Computed values

scalar-relativistic MP2 gives an isolated neutral Zr–Rh atom pair (lowest-lying state found, measured from the free-atom dissociation limit) (remark: not checked against measurements; far from CCSD(T), as second order isn't enough) an interaction energy (1.4 Å apart) of 16.98 eV, an interaction energy (1.5 Å apart) of 6.430 eV, an interaction energy (1.6 Å apart) of -0.044 eV and an interaction energy (1.8 Å apart) of -6.111 eV.